{"compound": "ZrNb2Si2C5", "space_group": "P3m1", "method": "PBEsol", "remark": "without LO-TO splitting", "highest phonon wavenumber at q = 0 (without LO–TO splitting) [cm^-1]": 764}
{"compound": "Mn2FeNi", "space_group": "No. 25", "system": "at 6 GPa", "method": "SG4", "remark": "without LO-TO splitting", "highest phonon wavenumber at q = 0 (without LO–TO splitting) [cm^-1]": 350}
{"compound": "SnSi3", "space_group": "No. 115", "method": "PBEsol", "remark": "without LO-TO splitting", "highest phonon wavenumber at q = 0 (without LO–TO splitting) [cm^-1]": 454}
{"compound": "Cd3Zn2Se3STe", "space_group": "No. 8", "system": "-1% uniaxial strain along [010]", "method": "PBEsol", "remark": "without LO-TO splitting", "highest phonon wavenumber at q = 0 (without LO–TO splitting) [cm^-1]": 300}